Simulation summary

According to r²SCAN, the WIr<sub>3</sub>Co<sub>2</sub>(110) surface (C2/m, No. 12) (10.1 Å slab) has an average nearest-neighbor distance ⟨d<sub>NN</sub>⟩ of 2.522 Å, a film thickness (nucleus to nucleus) of 9.154 Å and a minimum distance between any two atoms of 2.416 Å.